Calculated properties

r²SCAN+D4 run on ZnSb2(0 0 1) surface [Pa-3], film thickness 6.6 Å (remark: doubtful) finished: density of states within about 0.2 eV of the Fermi energy = 0.252 states/eV per atom